SnSi3CGe3 [Cm], +1.5% equibiaxial strain in (010), other strain components zero by LDA → density of states within about 0.2 eV of the Fermi level 0.182 states/eV per atom
ZnSbBiO [P4/nmm], at 3 GPa by r²SCAN+D4 → density of states within about 0.2 eV of the Fermi level 0.266 states/eV per atom
hcp Mg [P63/mmc], +2.25% uniaxial strain along [11-20] by PBEsol → density of states within about 0.2 eV of the Fermi level 0.418 states/eV per atom, uniaxial stress, positive in tension 0.000 GPa
manganese vanadium bismuth antimonide MnVBiSb [P3m1], under 2 GPa by PBEsol → density of states within about 0.2 eV of the Fermi level 0.887 states/eV per atom, spin polarisation near the Fermi level 36.64 %, largest spin moment on one atom 2.958 μB
cobalt platinum nickel silicide CoPtNi2Si4 [Pm], +2.4% equibiaxial strain in (001), other strain components zero by r2SCAN → density of states within about 0.2 eV of the Fermi level 0.284 states/eV per atom, energy relative to the unstrained cell 18.96 meV/atom, mean in-plane stress, positive in tension 9.518 GPa
cobalt nickel silicide Co2NiSi6 [I4/mmm], +1% strain applied along the [100] axis by LDA → density of states within about 0.2 eV of the Fermi level 0.235 states/eV per atom, energy relative to the unstrained cell 0.967 meV/atom, uniaxial stress, positive in tension 2.329 GPa
scandium manganese antimonide ScMn2Sb2 [P-3m1], +1.2% (0001) biaxial strain by AM05 → density of states within about 0.2 eV of the Fermi level 0.801 states/eV per atom, largest spin moment on one atom 3.404 μB
PbGe2SnTe5 [P3m1], under 0.5 GPa by rev-vdW-DF2 (remark: doubtful) → density of states within about 0.2 eV of the Fermi level 0.497 states/eV per atom
VW2 [Fmmm], +0.8% biaxial strain in the (001) plane by LDA+SOC → density of states within about 0.2 eV of the Fermi level 0.525 states/eV per atom, mean Fermi velocity 6.315 10⁵ m/s
Fe-Co-Ni compound Fe2Co3Ni3 [Pmmm] by r2SCAN → density of states within about 0.2 eV of the Fermi level 0.705 states/eV per atom, spin polarisation near the Fermi level -62.67 %, largest spin moment on one atom 3.037 μB
CuZnGe2O6 [R3], on the lattice of CuZnSn2O6 by PBE+U (remark: doubtful) → density of states within about 0.2 eV of the Fermi level 0.426 states/eV per atom, largest spin moment on one atom 0.594 μB
Ir-Ag-Cu compound IrAgCu2 [P2/m], in the unit cell of NiAgCu2 by r2SCAN → density of states within about 0.2 eV of the Fermi level 0.614 states/eV per atom, mean Fermi velocity 4.758 10⁵ m/s
titanium vanadium silicide TiVSi4 [Amm2], in the unit cell of TiNbSi4 by PBE → density of states within about 0.2 eV of the Fermi level 0.581 states/eV per atom
ordered Si0.5Ge0.125Sn0.375 [Cmm2], +1.6% (001) biaxial strain by rev-vdW-DF2 → density of states within about 0.2 eV of the Fermi level 0.030 states/eV per atom
ordered Sn0.125Ge0.875 [R3], +2.4% (0001) biaxial strain by SCAN → density of states within about 0.2 eV of the Fermi level 0.281 states/eV per atom
SbGaSeTe2 [R3m] by r²SCAN+D4 → density of states within about 0.2 eV of the Fermi level 0.134 states/eV per atom